Task: estimate the r²SCAN+rVV10 result for a single molybdenum adatom on molybdenum (110) with silver on a quarter of the top-layer lattice sites (remark: the added element's arrangement is assumed).
Answer: shortest adatom–Mo bond length at the global-minimum site 2.37 Å, height h at the preferred adsorption site, above the top atom of the clean surface 1.32 Å, Bader charge in the ground-state adsorption site -0.02 e and adatom local spin magnetic moment, magnitude, by Hirshfeld analysis at the energetically most favorable site 0.00 μB